DFT results

We ran TASK on interstitial O at the interface between SiO<sub>2</sub> and Si<sub>0.5</sub>Ge<sub>0.5</sub>(001) strained to the Si lattice (0.3 Å from interface 1 in a-SiO<sub>2</sub>, bonded to 2 Si for q = 0 and to 2 Si for q = -2) (remark: one site in one model; a metastable level in HSE06; its rebonding leaves an atom further out short of a bond; the same calculation in HSE06 missed its lab check) and found that its trap energy E<sub>T</sub> − E<sub>V</sub> for the -1/-2 transition, with respect to the Si<sub>0.5</sub>Ge<sub>0.5</sub> valence band is 0.57 eV. When a Ge vacancy with added 3 H near the interface of pseudomorphic Si0.5Ge0.5 on Si(001) (3.5 Å into the Si0.5Ge0.5 from interface 1) is calculated with r²SCAN (remark: one site in one model; one charge is only metastable; the same calculation in HSE06 missed its lab check), the trap energy E<sub>T</sub> − E<sub>V</sub> for the +1/0 transition, with respect to the Si<sub>0.5</sub>Ge<sub>0.5</sub> valence band is -0.31 eV. When a Ge vacancy near the interface of HfO2/SiO2 on Si0.5Ge0.5(001) strained to Si (1.7 Å into the Si0.5Ge0.5 from interface 1, the upper (001) face of Si0.5Ge0.5 against SiO2, at a site bonded to 4 Si) is calculated with r²SCAN (remark: one site in one model; one charge is only metastable; a nearby site is lower; a lower state of another sort isn't counted; includes a wider rearrangement of the stack; not converged with the cell's size; the same calculation in HSE06 missed its lab check), the trap energy E<sub>T</sub> − E<sub>V</sub> for the -1/-2 transition, with respect to the Si<sub>0.5</sub>Ge<sub>0.5</sub> valence band is 0.47 eV.